Compound & Functional & Remark & Substitution energy (Si taken from solid Si, Cu returned to solid Cu) [eV] & Segregation energy (from the like site 4.1 Å deep, negative if this site is favored) [eV] \\
\hline
single Si dopant replacing a host atom 2.1 Å under the Cu(111) surface & BEEF-vdW on rescaled rev-vdW-DF2 geometries & the same calculation in rev-vdW-DF2 missed its lab check on pure metals & -0.11 & 0.09 \\